We ran HSE06 ΔSCF on r2SCAN+rVV10 geometries on a surface Hf atom (bonded to 6 O, and to Cl of the adsorbate; 1.6 Å below the adsorbate-free surface's top heavy atom; one of 2 alike) beside the adsorbed product of the step O-H* + TaCl5 → O-TaCl4* + HCl on hydroxylated (-111) surface of monoclinic HfO2 with 2.3 terminal and 2.3 bridging OH groups per nm² (coverage 0.76 per nm²) (remark: its lab check passed, but had no case like this; the product may have lower forms; less sure for a transition metal in a compound) and found that its Hf 4f7/2 CLS relative to the substrate component is 0.25 eV.